First-principles data

formula; symmetry; measured; method; formation energy [eV per atom]
Ni2O5PdSn; Pm, #6; -; r2SCAN+U+rVV10; -1.26
GeN2SSi; Cc, #9; -; r2SCAN+rVV10; -0.68
GaLaO6W; P2_1/c, #14; -; r²SCAN; -2.74
SrF2; Pnma; SrF2 (Fm-3m): formation enthalpy -1216.3 kJ/mol (298 K); r²SCAN; -4.21
SiO (silicon monoxide); Pnma, #62; SiO (amorphous): formation enthalpy -103 kcal/mol, or -2.23 eV/atom; r2SCAN+rVV10; -1.96
O5ScSr4; P-1, #2; -; r²SCAN; -2.94
HfSi6; Cmcm, #63; -; r²SCAN; -0.18
CoPd2Sb; Fm-3m, #225; -; GGA-PBEsol; -0.07